Task: estimate the harmonic transition-state theory on r²SCAN+rVV10//rev-vdW-DF2 result for the reaction AlH(EtCp)* → AlH* + (EtCp)* on Al-terminated RuAl(100) (remark: the same calculation in rev-vdW-DF2 missed its lab check on barriers; DFT didn't follow the whole path).
Answer: log10 of the forward rate coefficient in s⁻¹ at 200 °C 6.2, log10 of the forward rate coefficient in s⁻¹ at 300 °C 7.3, log10 of the forward rate coefficient in s⁻¹ at 400 °C 8.1 and common logarithm of the rate constant of the back reaction in s⁻¹ per site, at 300 °C and unit coverages 9.1

Task: estimate the r2SCAN result for an O atom (bonded to 2 In and 1 Zn; 1.98 Å from the defect) at an O vacancy holding two H (charge +2; as one H on metal and a hydroxyl; the missing O was bonded to 4 In; nearest metals In at 2.3 Å, In at 2.3 Å, In at 2.3 Å, In at 2.6 Å and Ga at 3.6 Å) in low-density amorphous structure of InGaZnO$_{4}$ at 5.53 grams per cubic centimetre (remark: not checked against measurements; a learned potential made the glass; without the cell's charged background, about 0.2 eV higher per unit of positive charge; with the core hole its sign may differ).
Answer: O 1s binding energy shift in the initial-state approximation, relative to the O mean in the pristine film 0.14 eV and ΔE$_{B}$(O 1s, initial state) with respect to the same site in the defect-free cell 0.54 eV

Task: estimate the ωB97M(2)//PBE0-D3(BJ) result for the gas-phase reaction SiH3(SiCl3) → SiH3 + SiCl3.
Answer: enthalpy of bond dissociation at 298 K 326.7 kJ/mol

Task: estimate the B2GP-PLYP-D3(BJ)//ωB97X-D3(BJ) result for e + MoBr$_{2}$(CO) → Br + MoBr(CO)+ + 2e (dissociative ionization, gas phase) (remark: not checked against measurements).
Answer: thermodynamic threshold energy at 0 K 10.94 eV

Q: What does PBEsol + non-self-consistent spin-orbit coupling give for a free-standing 0.78 nm thick (100) film of Pt (space group Fm-3m) (4 atomic layers, 300 K, current along [011]) (remark: not checked against measurements)?
A: The ballistic conductance per unit width for a Fermi level shift of -0.2 eV is 12.4 G₀/nm, the ballistic conductance per unit width for a Fermi level shift of -0.1 eV is 12.8 G₀/nm, the ballistic conductance per unit width for a Fermi level shift of +0.1 eV is 13.2 G₀/nm and the ballistic conductance per unit width for a Fermi level shift of +0.2 eV is 11.3 G₀/nm.

Q: What does r²SCAN+rVV10 give for tetragonal P42/nmc Hf$_{0.5}$Zr$_{0.5}$O$_{2}$ with Ga substituting 6.25% of the cation sites and charge-compensating vacancies on 1.56% of the O sites (in-plane lattice fixed to the polar phase's (001) plane at -1% biaxial strain, most stable orientation of this phase, one Hf$_{15}$Zr$_{15}$Ga$_{2}$O$_{63}$ special quasirandom structure)?
A: The volume per cation site is 32.78 Å^3 and the mean of the two in-plane normal stresses (positive in tension) is -3.4 GPa.

Q: What does PBEsol on HSE06 geometries give for interstitial H next to interstitial O in bixbyite In2O3 (space group Ia-3) (charge 0, spin 1/2, about C1 symmetry, nucleus: In with 6 O at 2.13 to 2.26 Å, 2.5 Å from the atom with the most spin) (remark: this charge is never the stable one; the isotropic part lacks core polarization)?
A: The isotropic hyperfine coupling constant a$_{iso}$ for ¹¹⁵In is -72.0 MHz and the anisotropic ¹¹⁵In hyperfine interaction constant b (A∥ = a + 2b) is -1.47 MHz.

Task: estimate the ωB97M-V//ωB97X-D3(BJ) result for the reactant complex of the gas-phase reaction MoO2Br2 + Si(OH)(CH3)(OSiH3)2 → MoO2(OSi(CH3)(OSiH3)2)Br + HBr (singlet; second reactant: a molecular model of a silanol beside a methyl; surface modeled: a low-k organosilicate) (remark: not checked against measurements).
Answer: enthalpy relative to the separated reactants at 298 K -48.7 kJ/mol

Q: What does unimolecular rate theory on CCSD(T)//PBE0-D3(BJ) give for gaseous CF2CCHC(CF2)OH (N$_{2}$ bath gas at 100 Pa, reactant at 10 Pa) (remark: the same calculation in ωB97M-V missed its lab check on main-group rates; faster routes may be missing)?
A: The upper-limit log10 k$_{tot}$ (k$_{tot}$ in s⁻¹), single-step unimolecular dissociation, all channels, 100 °C is -31.6, the upper-limit log10 k$_{tot}$ (k$_{tot}$ in s⁻¹), single-step unimolecular dissociation, all channels, 200 °C is -21.4, the upper-limit log10 k$_{tot}$ (k$_{tot}$ in s⁻¹), single-step unimolecular dissociation, all channels, 300 °C is -14.7, the upper-limit log10 k$_{tot}$ (k$_{tot}$ in s⁻¹), single-step unimolecular dissociation, all channels, 400 °C is -10.0 and the lower-limit temperature for total one-step unimolecular decomposition at 0.01 s⁻¹ is 680 °C.

Task: estimate the r²SCAN+rVV10//rev-vdW-DF2 result for H atom transfer from adsorbed CH$_{3}$C to the Al-terminated Al$_{3}$Ta(110) surface, leaving CH$_{2}$C* (remark: the same calculation in rev-vdW-DF2 missed its lab check).
Answer: reaction barrier measured from the adsorbed reactant 1.15 eV

Task: estimate the HSE06 result for LuAgSn (space group P-62m) (r2SCAN structure).
Answer: resistivity–mean free path product for transport along a, constant-λ approximation 107 ×10⁻¹⁶ Ω m², (ρ₀λ)_c, constant mean free path 49.3 ×10⁻¹⁶ Ω m² and ρ×λ figure of merit (constant mean free path, from the isotropic average of the conductivity tensor) 76.9 ×10⁻¹⁶ Ω m²

Q: What does harmonic transition-state theory on r²SCAN+rVV10//rev-vdW-DF2 give for the reaction Ti(CH3CH(CH3)O)(NH)* → Ti(CH3CH(CH3)O)* + NH* on N/Ti-terminated TiN(100) (remark: the same calculation in rev-vdW-DF2 missed its lab check on barriers)?
A: The log10 of the forward rate coefficient in s⁻¹ at 200 °C is -16.6, the log10 of the forward rate coefficient in s⁻¹ at 300 °C is -11.3, the log10 of the forward rate coefficient in s⁻¹ at 400 °C is -7.6 and the common logarithm of the rate constant of the back reaction in s⁻¹ per site, at 300 °C and unit coverages is 9.1.